Compound & Space group & System & Method & Remark & Result \\
\hline
Ti2Ge & P4/nmm & Zr substituting for Ti (5-fold site), 1 in 16 & hybrid DFT (HSE06) & - & density of states within about 0.4 eV of the Fermi level 0.649 states/eV per atom \\
Fe$_{3}$Si & P6$_{3}$/mmc & In on the Si site, In doping level: 16.7% & HISS & - & density of states within about 0.4 eV of the Fermi level 0.256 states/eV per atom; spin polarisation near the Fermi level -8.87 %; net spin moment of the cell 51.86 μB; largest spin moment on one atom 3.076 μB \\
PtAu2Zn & P4mm & - & HSEsol & - & density of states within about 0.4 eV of the Fermi level 0.236 states/eV per atom \\
VNbCSn & P-3m1 & Cr substituting for V, 1 in 8 & DFT (r2SCAN) & doubtful & density of states within about 0.4 eV of the Fermi level 0.565 states/eV per atom; spin polarisation near the Fermi level 0.39 %; net spin moment of the cell 1.435 μB; largest spin moment on one atom 2.178 μB \\
HfRh2Ga & I4/mmm & Ru substituting for Rh, 1 in 16 & hybrid DFT (HSE06) & - & density of states within about 0.4 eV of the Fermi level 0.194 states/eV per atom \\
MoTa$_{7}$ & R$\bar{3}$m & neutral Ta vacancy (next to 3 Mo and 11 Ta), calculated in a cell of 32 atoms & hybrid DFT (HSE06) & - & density of states within about 0.4 eV of the Fermi level 0.946 states/eV per atom \\
TiZr$_{6}$C$_{7}$ & R$\bar{3}$m & - & SG4 & - & density of states within about 0.4 eV of the Fermi level 0.170 states/eV per atom \\
Mg4Au5Cu & P4/mmm & Mn substituting for Mg (14-fold site), 25% Mn & WC & - & density of states within about 0.4 eV of the Fermi level 0.336 states/eV per atom; spin polarisation near the Fermi level -12.46 %; net spin moment of the cell 4.147 μB; largest spin moment on one atom 3.954 μB \\
Pd$_{2}$HfMg & Fm$\bar{3}$m & Zr on the Hf site, 1 out of 8 & DFT (r2SCAN) & - & density of states within about 0.4 eV of the Fermi level 0.570 states/eV per atom \\
Al$_{2}$Ti$_{5}$N$_{3}$ & R$\bar{3}$m & neutral Ti vacancy (site 1 of 3), calculated in a cell of 40 atoms & DFT (r2SCAN) & - & density of states within about 0.4 eV of the Fermi level 0.429 states/eV per atom \\
Hf$_{4}$SiN$_{3}$ & P6$_{3}$/mmc & neutral native Si interstitial, calculated in a cell of 48 atoms & DFT (PBEsol) & - & density of states within about 0.4 eV of the Fermi level 0.364 states/eV per atom \\
χ-Co$_{3}$W & - & Ir on the W site, 1 out of 6 & HSE12s & doubtful: the cell isn't fully relaxed & density of states within about 0.4 eV of the Fermi level 0.397 states/eV per atom; spin polarisation near the Fermi level -2.58 %; net spin moment of the cell 42.61 μB; largest spin moment on one atom 2.542 μB \\
ZnAu$_{2}$PtSc$_{4}$ & R$\bar{3}$m & Cu on the Pt site, 1 out of 4 & DFT-LDA & - & density of states within about 0.4 eV of the Fermi level 0.810 states/eV per atom \\
Zr4GaSi & I422 & - & r²SCAN+SOC & - & density of states within about 0.4 eV of the Fermi level 0.764 states/eV per atom \\
Nb2Rh9Zn & P4/mmm & - & hybrid DFT (HSE06) & - & density of states within about 0.4 eV of the Fermi level 0.521 states/eV per atom \\
SnAuCu$_{4}$ & C2 & - & HISS & - & density of states within about 0.4 eV of the Fermi level 0.204 states/eV per atom \\